With DFT (PBEsol), we obtain for a neutral palladium interstitial in NiAs-type palladium monotelluride (periodic cell with 32 atoms) a DOS near E_F (about ±0.4 eV) of 0.515 states/eV per atom.

Calculations on a neutral vacancy on the titanium sublattice in Cu4AgTi [F-43m] (periodic cell with 24 atoms) with v2-sregTM yield a DOS near E_F (about ±0.4 eV) of 0.607 states/eV per atom.

Calculations on a neutral vacancy on the platinum sublattice (site 2 of 5) in Pd7Pt5 [Cm] (periodic cell with 36 atoms) with HSEsol yield a DOS near E_F (about ±0.4 eV) of 1.167 states/eV per atom.

With DFT (LDA), we obtain for neutral antisite indium on the barium sublattice in In3ZnBa [I4mm] (periodic cell with 25 atoms) a DOS near E_F (about ±0.4 eV) of 0.396 states/eV per atom.

With r2SCAN+rVV10, we obtain for Cr3Si-type PtTi3 a DOS near E_F (about ±0.4 eV) of 1.143 states/eV per atom.

With HSE03, we obtain for a neutral vacancy on the zinc sublattice in Zn4CaSi3 [P4/mmm] (periodic cell with 32 atoms) a DOS near E_F (about ±0.4 eV) of 0.197 states/eV per atom.

Calculations on vanadium diboride [P-3m1] with DFT (PBEsol) yield a DOS near E_F (about ±0.4 eV) of 0.393 states/eV per atom.

With DFT (PBEsol), we obtain for Au4Sn3 [I-43d] a DOS near E_F (about ±0.4 eV) of 0.360 states/eV per atom.

Calculations on a molybdenum atom occupying a manganese lattice site (site 3 of 3) in Fe9Mn7 [Pm-3m] (1/14 substitution) with DFT (PBEsol) yield a DOS near E_F (about ±0.4 eV) of 1.240 states/eV per atom, a spin polarisation near the Fermi level of 53.06 %, a net spin magnetic moment per cell of 50.25 Bohr magnetons and a maximum site-projected spin moment of 2.256 Bohr magnetons.

With DFT (r2SCAN), we obtain for a barium atom occupying a lanthanum lattice site in Bi2AuLa [P4/nmm] (1/8 substitution) a DOS near E_F (about ±0.4 eV) of 0.417 states/eV per atom.

Calculations on a gallium atom occupying a gold lattice site (12-fold site) in Au6CaGe2 [P4/mmm] (1/24 substitution) with hybrid DFT (HSE06) yield a DOS near E_F (about ±0.4 eV) of 0.263 states/eV per atom.

With optB88-vdW, we obtain for W14NbTa [Cmmm] a DOS near E_F (about ±0.4 eV) of 0.435 states/eV per atom.

Calculations on MnCo2Sn [P4/mmm] with DFT (PBEsol) yield a DOS near E_F (about ±0.4 eV) of 0.547 states/eV per atom, a spin polarisation near the Fermi level of 31.45 % and a maximum site-projected spin moment of 3.171 Bohr magnetons. When MnCo2Sn (L2_1, Fm-3m) is measured, the ordered moment is 3.6 μB (for Mn).

With r2SCAN-L, we obtain for BaTeSe2 [P4mm] a DOS near E_F (about ±0.4 eV) of 0.231 states/eV per atom.

With DFT (r2SCAN), we obtain for AlNi2O4 [I41/amd] a DOS near E_F (about ±0.4 eV) of 0.430 states/eV per atom, a spin polarisation near the Fermi level of 91.23 % and a maximum site-projected spin moment of 1.363 Bohr magnetons.

With HISS, we obtain for an aluminum atom occupying a magnesium lattice site in ZnLa4Mg [P4/mmm] (1/4 substitution) a DOS near E_F (about ±0.4 eV) of 0.987 states/eV per atom.

Calculations on Ra2ScPtO6 [Fm-3m] with DFT (LDA) yield a DOS near E_F (about ±0.4 eV) of 0.545 states/eV per atom.

With DFT (PBEsol), we obtain for an iron atom occupying a ruthenium lattice site in CuRu2Nb [P4/mmm] (1/16 substitution) a DOS near E_F (about ±0.4 eV) of 0.870 states/eV per atom, a spin polarisation near the Fermi level of -3.49 %, a net spin magnetic moment per cell of 3.122 Bohr magnetons and a maximum site-projected spin moment of 2.119 Bohr magnetons.

With DFT (r2SCAN), we obtain for a tellurium atom occupying a boron lattice site in dinickel boride [I4/mcm] (1/8 substitution) a DOS near E_F (about ±0.4 eV) of 0.572 states/eV per atom.

With DFT (PBEsol), we obtain for a lead atom occupying a niobium lattice site in D022 Pd3Nb (1/9 substitution) a DOS near E_F (about ±0.4 eV) of 0.493 states/eV per atom.

Calculations on neutral hydrogen in an interstitial position in Sc4O5 [I4/m] (periodic cell with 36 atoms) with r2SCAN+D3(BJ)-ATM yield a DOS near E_F (about ±0.4 eV) of 0.292 states/eV per atom.

Calculations on a barium atom occupying a strontium lattice site in Ru2SrBGe2 [P4/mmm] (1/4 substitution) with hybrid DFT (HSE06) yield a DOS near E_F (about ±0.4 eV) of 0.274 states/eV per atom.

Calculations on a nitrogen atom occupying an oxygen lattice site (next to 2 Ir) in Ir2CaBa3O9 [P-3m1] (N doping level: 3.7%) with DFT (r2SCAN) yield a DOS near E_F (about ±0.4 eV) of 0.234 states/eV per atom, a spin polarisation near the Fermi level of -67.74 %, a net spin magnetic moment per cell of 9 Bohr magnetons and a maximum site-projected spin moment of 0.967 Bohr magnetons.

With DFT (PBEsol), we obtain for Ca substituting for Sr in Sr2Zn7Al [C222] (1 in 6) a DOS near E_F (about ±0.4 eV) of 0.469 states/eV per atom.

Calculations on neutral hydrogen in an interstitial position in Pt6MnY [P4/mmm] (periodic cell with 32 atoms) with DFT (r2SCAN) yield a DOS near E_F (about ±0.4 eV) of 0.635 states/eV per atom, a spin polarisation near the Fermi level of 8.86 %, a net spin magnetic moment per cell of 18.29 Bohr magnetons and a maximum site-projected spin moment of 4.095 Bohr magnetons.

With DFT (PBEsol), we obtain for U2N2Te [P-3m1] a DOS near E_F (about ±0.4 eV) of 1.816 states/eV per atom, a spin polarisation near the Fermi level of 69.69 % and a maximum site-projected spin moment of 1.399 Bohr magnetons.

With DFT (r2SCAN), we obtain for Pt3LaB [P4mm] a DOS near E_F (about ±0.4 eV) of 0.166 states/eV per atom.

Calculations on Ni4Pd3Fe4Mn3 [P4mm] with optB88-vdW yield a DOS near E_F (about ±0.4 eV) of 0.993 states/eV per atom, a spin polarisation near the Fermi level of -38.06 % and a maximum site-projected spin moment of 3.575 Bohr magnetons.

Calculations on Pb substituting for Zr in rock-salt ZrC [Fm-3m] (1 in 16) with DFT (PBEsol) yield a DOS near E_F (about ±0.4 eV) of 0.224 states/eV per atom.

With TM, we obtain for a neutral vacancy on the aluminum sublattice (next to 8 Al, 3 Ti and 1 W) in Al9WNbTi [Cm] (periodic cell with 36 atoms) a DOS near E_F (about ±0.4 eV) of 0.320 states/eV per atom.

Calculations on a cadmium atom occupying a gallium lattice site in Al3Ga2RuSc3 [P31m] (1/6 substitution) with r2SCAN+SOC yield a DOS near E_F (about ±0.4 eV) of 0.548 states/eV per atom.

Calculations on Al4Ni3Co3Ta2 [I4/mmm] with TM (remark: doubtful: the average over energy may be far from the value at the Fermi level itself, and can even change the other way) yield a DOS near E_F (about ±0.4 eV) of 0.674 states/eV per atom.